initially bare m-ZrO<sub>2</sub>(-111) after adsorption of 5.3 HCl/nm², lateral cell area of 1.33 nm² by r²SCAN+rVV10 (remark: a rebuilt layer, which a real surface needn't reach; from a provisional projection) -> mean Cl-Zr ICOHP (added Cl bonded to 1 Zr) -3.56 eV, mean Cl-Zr bond order ICOBI (added Cl bonded to 1 Zr) 0.59